DFT results

cubic Ir2CuGa (Fm-3m) / r²SCAN / minimum optical phonon frequency ω_min at the Γ point (imaginary modes negative) 126.0 cm⁻¹